DFT results

O loss from CH₃C(O)₂CHC(CH₃)O* to give acac* + O* on Ru(101̄1), acac: acetylacetonate / RPBE//rev-vdW-DF2 / activation energy from the adsorbed reactant: 0.18 eV